Simulation summary

cubic boron phosphide, -3.6% equibiaxial strain in (111), other strain components zero by PBEsol+D3(BJ) -> energy relative to the unstrained structure 49.30 meV per atom, average in-plane normal stress (+ tensile, − compressive) -20.27 GPa
ordered Sn0.4Ge0.2Si0.4 in R-3m, #166 by DFT (r2SCAN) (remark: without LO-TO splitting) -> highest optical phonon frequency at Γ 402 cm⁻¹
CuAuCaSi2 in F222, #22 by DFT-PBEsol -> calculated energy band gap 0.00 eV
PtCaGeH in P4/nmm, #129 by MACE-MPA-0 (machine-learned potential) -> average volume per atom 16.5 Å³ per atom
SnSi9 in Imm2 by hybrid DFT (HSE06) (remark: doubtful: it includes the strain energy of another functional's geometry) -> formation energy per atom 0.05 eV per atom
potassium lanthanum sulfide in R-3m, #166 by SOGGA (remark: without LO-TO splitting) -> highest optical phonon frequency at Γ 238 cm⁻¹
CoB2O4 in C2/c by DFT (r2SCAN) (remark: not the ground state; doubtful: the run may have ended in a false, metastable or unconverged electronic or spin state; without LO-TO splitting) -> highest optical phonon frequency at Γ 1132 cm⁻¹
strontium triarsenide in C2/m, #12 by vdW-DF2 -> average volume per atom 28.8 Å³ per atom